{"formula": "[Pt(C2H3O2)(H2O)3]⁺(aq) + C2H3O2⁻(aq) ⇌ [Pt(C2H3O2)2(H2O)2](aq) + H2O", "case": "ligand, in any protonation state: acetate", "xc": "r²SCAN-D4/SMD//B3LYP-D4 with no outer waters", "remark": "the same calculation in ωB97M-V/SMD missed its lab check; the method's mean absolute error on like measurements is 10.1 log units", "log10 of the association constant at 25 °C": 13.9}
{"formula": "monoclinic Ga2O3", "case": "Te_O, charge +1, spin 1/2, on the O site with 3 Ga at a mean 1.91 Å, about Cs symmetry, nucleus: O with 4 Ga at 1.87 to 2.14 Å, 3.09 Å from the atom with the most spin", "xc": "DD-PBE0 on HSE06 geometries", "remark": "this charge is never the stable one", "¹⁷O hyperfine coupling (Axx + Ayy + Azz)/3 [MHz]": -14.5, "¹⁷O anisotropic HFCC A_aniso (A∥ = A_iso + 2A_aniso) [MHz]": -3.60, "¹⁷O quadrupole coupling constant [MHz]": -1.84, "Voronoi atomic spin population ρ [electrons]": 0.021}
{"formula": "Cl-modified Ge(100) (1.6 Cl atoms/nm² added to the clean p(2×2) buckled-dimer surface)", "case": "recoil ejection of Cl from the surface, kick along the outward normal to the Cl atom, which has 1 Cl-Ge bond to the surface and is outermost, 1.28 nm² cell at 0 K, one trajectory after a recoil of 4.011 eV", "xc": "r²SCAN molecular dynamics", "Cl height change z(13.16 fs) − z(0) [Å]": 0.58, "Cl height change z(24.93 fs) − z(0) [Å]": 1.03, "Cl height change z(42.28 fs) − z(0) [Å]": 1.55, "Cl height change z(64.3 fs) − z(0) [Å]": 2.07, "Cl height change z(90.46 fs) − z(0) [Å]": 2.58}
{"formula": "amorphous HfO2 film on amorphous InGa3Zn2O8", "case": "O atom (bonded to 1 H at 0.97 Å, 1 Zn at 2.02 Å, 1 In at 2.18 Å and 1 Hf at 2.30 Å; bonded to the added H; 0.1 Å into the amorphous InGa3Zn2O8 from the interface) at a Ga vacancy with added H (charge +1; spin moment 1 μB; 1.4 Å into the amorphous InGa3Zn2O8 from the interface) in a stack", "xc": "PBEsol ΔSCF on HSE06 geometries", "remark": "atoms' shifts narrowly missed their lab check; one small model of the interface; includes a wider rearrangement of the stack; atoms move off their sites; the passivant doesn't stay bonded at the defect", "oxygen 1s chemical shift excluding final-state screening, referred to the average photoemission line inside the amorphous InGa3Zn2O8 film without the defect [eV]": 0.71, "total minus initial-state O 1s BE shift, both measured from the mean line inside the amorphous InGa3Zn2O8 with the defect absent [eV]": 0.66}
{"formula": "W(110) (clean surface)", "case": "C atom (in C8H10O2Ru; bonded to 3 C and Ru; one of 2 alike) of the adsorbed product of the step Ru(dmbd)(CO)3 → Ru(dmbd)(CO)2* + CO* (dmbd = 2,3-dimethylbutadiene), coverage 0.88 per nm²", "xc": "r²SCAN ΔSCF on r²SCAN+rVV10 geometries", "remark": "not checked against measurements; the product may have lower forms; a charge-transfer final state, so the main line may lie higher", "core-level C 1s binding-energy shift (relative to C bonded to 3 C and Ru in gaseous Ru(dmbd)(CO)3, after adding the adsorbate-free surface's work function) [eV]": -1.39}
{"formula": "perovskite CaTiO3 with 1 Ce for Ti in 8 formula units", "case": "stress-free, space group P1, pseudocubic axes a ≤ b ≤ c, single domain at 0 K and fixed strain", "xc": "r²SCAN+rVV10 with PBEsol's Born charges and ε∞", "remark": "this method missed its lab check; the cell is polar, so this may be a frozen ferroelectric's response; r2SCAN+rVV10 overestimates undoped CaTiO3's permittivity", "⟨εs⟩": 63.7, "zero-frequency relative permittivity along a": 68.1, "static dielectric constant along b": 63.5, "static dielectric constant along c": 59.4}
{"formula": "the gas-phase protolysis RuCl2(CO)3 + HCOOH → Ru(HCOO)Cl(CO)3 + HCl", "xc": "ωB97M-V//ωB97X-D3(BJ)", "remark": "this method missed its lab check on activation energies", "ΔH‡(298 K) relative to separated reactants on the singlet surface [kJ/mol]": -42.6}
{"formula": "prereaction complex for the ligand exchange GaH(CH3)2(g) + AlH3(g) → GaH2(CH3)(g) + AlH2(CH3)(g)", "case": "singlet", "xc": "PW6B95-D3(BJ)//ωB97X-D3(BJ)", "remark": "not checked against measurements", "ΔH(298 K) relative to separated reactants [kJ/mol]": -129.4}
{"formula": "amorphous In-Ga-O with In:Ga = 1:2", "case": "O atom (bonded to 3 Ga; 2.85 Å from the defect) at an O vacancy holding one H (charge -1; as H on metal; the missing O was bonded to 2 In and 1 Ga; nearest metals In at 1.9 Å, In at 1.9 Å, Ga at 1.9 Å, In at 3.3 Å and Ga at 3.5 Å)", "xc": "DFT (r2SCAN)", "remark": "not checked against measurements; a learned potential made the glass; metals trap two of the electrons, and in HSE06 such forms are almost never as stable as charge +1; without the cell's charged background, about 0.2 eV higher per unit of positive charge; with the core hole its sign may differ", "O 1s binding energy shift in the initial-state approximation, relative to the O mean in the pristine film [eV]": -0.04, "defect-induced initial-state shift in the O 1s binding energy of the same atom [eV]": 0.12}
{"formula": "reactant complex of the gas-phase ligand exchange SiH2(CH3)(N(CH3)2) + BH3 → SiH3N(CH3)2 + BH2CH3", "case": "singlet", "xc": "ωB97M-V//ωB97X-D3(BJ)", "remark": "not checked against measurements", "ΔH(298 K) relative to separated reactants [kJ/mol]": -138.4}
{"formula": "Si adatom on WSi2(112) (C11b phase, Si-terminated)", "case": "top atoms shifted to the lowest form found in the cut's own cell", "xc": "RPBE + transition-state theory with r²SCAN vibrations", "remark": "the same calculation in r2SCAN missed its lab check on pure metals' adatoms; this form of the face wouldn't be stable in equilibrium", "log10 D_defect (cm²/s) at 300 °C, ∥ [11-1]": -8.9}
{"formula": "fluorine-terminated silicon (111) with one Si-F bond per top-layer atom", "case": "etch step Cl2(g) → Cl (on a further Si) + Cl (on a further Si), with the surface's Si-Si and Si-Si parted, and Si-F formed (the first reaction of Cl2 near the Si-Si back bond of (*Si)SiF3; once the site has reacted with 2 F2), 1.15 nm² cell", "xc": "HSE06-D3(BJ)//r²SCAN+rVV10", "remark": "a ligand bridges two atoms, which the equation doesn't show; an adsorbed atom starts beneath the surface; its k-points omit Γ, so the gap may be too wide", "calculated electronic gap of the thin slab model with surface-bound products, counting surface states [eV]": 1.91}
{"formula": "HF attack on the Hf-O bond of the cluster Hf(OH)3-OZr(OH)3 representing doped or mixed HfO2, aqueous phase", "case": "3 further explicit waters, etchant at 1 mol/L, a path on which the metal first binds the new group", "xc": "PBE0-D3(BJ)/SMD//B3LYP-D4", "remark": "this method missed its lab check; includes the metal's uptake of water; the metal may hold too few waters; forms with a further bridge, which can be much lower, were left out", "Gibbs free energy of TS2 (Hf–O bond cleavage) relative to the separated reactants at 25 °C [kJ/mol]": -60.6, "free energy of the product complex with respect to the isolated reactants at 25 °C [kJ/mol]": -80.7}
{"formula": "manganese on Al sites in the RuAl(110) / Si-terminated 3C-SiC(111) coincidence interface", "case": "most stable site, one solute atom per 1.64 nm², matched at 13:20 surface cells, rotated by 16.1°, SiC strained by 0.8% and -1.3%", "xc": "DFT (r2SCAN)", "remark": "an idealized interface, with no sites tried inside the SiC", "distance from the Mn solute to the nearest Ru atom [Å]": 2.55, "distance from the Mn solute to the nearest Al atom [Å]": 2.84, "q_Bader of the Mn solute [e]": 0.71, "Hirshfeld magnetic moment on the Mn solute atom [μ_B]": 3.13, "Voronoi volume VV of solute Mn [Å³]": 13.6}
{"formula": "AlN(0001) slab with three F adatoms per four first-layer Al atoms", "case": "Si atom (in C3H9Si; bonded to 3 C, and to F of the surface) of reacted SiMe3Cl (split into C3H9Si (on F) and Cl (on Al)), coverage 1.00 per nm²", "xc": "PBEsol ΔSCF on r²SCAN+rVV10 geometries", "remark": "not checked against measurements; the slab has an unscreened polarization field; other products may be lower", "Si 2p3/2 photoelectron line shift in binding energy, with Si coordinated to 3 C and one Cl in TMCS vapor set to zero [eV]": 0.23}
{"formula": "Cl diffusion along the symmetrical [1-10] tilt boundary (Σ = 3, (112) boundary plane) in face-centred cubic Ir", "xc": "DFT-PBEsol", "remark": "the same calculation in r2SCAN missed its lab check", "activation enthalpy of diffusion in the [1-10] direction, including any defect formation enthalpy [eV]": 2.81, "activation enthalpy of diffusion in the [11-1] direction, including any defect formation enthalpy [eV]": 3.08, "minimum activation energy over directions, referenced to bulk diffusion [eV]": -0.66, "activation enthalpy of s·δ·Dgb relative to volume diffusion, lowest-energy direction [eV]": -2.27}